Computed values

[HSE06 (relaxed in HSE06)] O interstitial defect in a low-density amorphous InGaZnO4 network (5.24 g cm⁻³), peroxo site (q = 0 geometry), O(1)–In 2.14/2.15 Å, O(2)–Zn 2.04 Å, O(2)–In 2.28 Å (remark: a learned potential made the glass; not checked against measurements, and a related check on crystals missed; one site in one model; includes a lasting rearrangement of the glass): transition level below conduction band (-1/-2) = 1.64 eV, transition level above valence band (0/-2) = 1.26 eV, transition level above valence band (-1/-2) = 0.85 eV